## LiMgHgP in F-43m
r²SCAN results
atomic volume: 18.1 Å³/atom